rhombohedral Li₂TaNbO₆ (space group R-3), -0.75% uniaxial strain along [1-100] / PBE / mean ε_trans 0.161 %
monoclinic Pt₂Pd₂GeSi₃ (space group Pm), -2.4% uniaxial strain along [100] / r2SCAN / longest Pt–X distance (X = first-shell neighbor) 3.020 Å / mean ε_trans 0.790 %
tetragonal NaKHgTe₂ (space group P-4m2) / PBEsol / bulk elastic modulus 24 GPa
Rb2CoNi3F10 (space group P-1) / PBE+U / volume per atom 15.4 A^3/atom
FeNiO2 (space group Fd-3m) / r2SCAN (remark: not the ground state; doubtful: it includes the strain energy of another functional's geometry) / heat of formation -1.15 eV atom⁻¹
Ni6InAs (space group P4/mmm), +1.2% biaxial strain in the (100) plane / PBEsol / energy difference ΔE with respect to the unstrained lattice 2.027 meV/atom / direction-averaged in-plane stress σ_ip (positive for tension) 2.465 GPa
monoclinic Ir₂PtNiGe₄ (space group Pm) / PBEsol / volume per atom 15.2 A^3/atom
monoclinic ordered W₀.₅Mo₀.₅O₃ (space group P2₁) / PBEsol (remark: doubtful) / hole effective mass m_h* harmonically averaged over directions 1.693 m_0
trigonal SnGeSSe₃ (space group P3m1), +1% uniaxial strain along [1-100] / r2SCAN+D3(BJ) / volume per atom 23.9 A^3/atom
monoclinic CsLuC₂O₆ (space group C2/c), at 20 GPa / PBEsol / frequency of the lowest Γ-point optical mode (negative values denote imaginary frequencies) 41.16 cm-1 / ε_∞ (isotropic average) 3.467 / mean long-wavelength refractive index 1.862
orthorhombic BiSbSe₃ (space group Immm) / PBE / average DOS within approximately ±0.2 eV of the Fermi level 0.488 states/eV per atom
orthorhombic PdCuNiSn (space group Pmn2₁) / PBE / average DOS within approximately ±0.2 eV of the Fermi level 0.514 states/eV per atom